Calculated properties

Sn2Si5 (space group C2/m) was studied in r2SCAN+rVV10, where its atomic volume equals 23.7 Å^3/atom.

MgSr6Ba2 (space group Immm) was studied in GGA-PBEsol, where its atomic volume equals 49.0 Å^3/atom.

MoKCsOF5 (space group Imm2) was studied in r²SCAN, where its atomic volume equals 19.3 Å^3/atom.

Cu2LaP2 (space group I4/mmm) was studied in SevenNet-l3i5 (machine-learned potential), where its atomic volume equals 17.4 Å^3/atom.

RuNbZr3 (space group R3m) was studied in r²SCAN, where its atomic volume equals 19.6 Å^3/atom.

chalcopyrite ZnSiAs2 (space group I-42d) was studied in mBEEF, where its atomic volume equals 21.5 Å^3/atom.

Ti8Si2CN3 (space group Cm) was studied in HSE, where its atomic volume equals 12.0 Å^3/atom.

Within r²SCAN, Ag2Ta3 (space group Fmmm) is found to have an atomic volume of 17.5 Å^3/atom.

Sn2RhCo3Sc2 (space group Fmmm) was studied in MACE-MPA-0 (machine-learned potential), where its atomic volume equals 15.4 Å^3/atom.

VCuO3 (space group Im-3) was studied in GGA-PBEsol, where its atomic volume equals 9.3 Å^3/atom.

VSiTe (space group P4/nmm) was studied in rVV10, where its atomic volume equals 19.7 Å^3/atom.

CdCaBaAs2 (space group Cmc21) was studied in PET-OMat-S (machine-learned potential), where its atomic volume equals 29.0 Å^3/atom.

GaZnMgY3 (space group Cm) was studied in HSE, where its atomic volume equals 24.2 Å^3/atom.

CdPb4Te3S2 (space group Imm2) was studied in MACE-MPA-0 (machine-learned potential), where its atomic volume equals 31.0 Å^3/atom.

Within GGA-PBEsol, LaSc2NO2 (space group P-3m1) is found to have an atomic volume of 12.5 Å^3/atom.

TlCs2As (space group P21/m) was studied in r²SCAN, where its atomic volume equals 41.5 Å^3/atom.